First-principles data

[r2SCAN+rVV10] Cd2Sn2Sb3P (C2): density = 5.60 g/cm³, energy above competing phases = 17 meV/atom, cohesive energy = 2.75 eV/atom
[DFT (r2SCAN)] hexagonal As2CaIn2 (P6_3/mmc): density = 5.19 g/cm³, energy above competing phases = -55 meV/atom, cohesive energy = 3.30 eV/atom